Simulation summary

r²SCAN gives InAlPSb (R3m) (+2% biaxial strain in the (0001) plane, other dimensions held) a strain energy per atom of 9.733 meV/atom and an average in-plane stress (tensile positive) of 2.721 GPa.
RPBE gives FeSi-type RuSi (P213) (+1.5% biaxial strain in the (110) plane, other dimensions held) a strain energy per atom of 8.471 meV/atom and an average in-plane stress (tensile positive) of 6.539 GPa.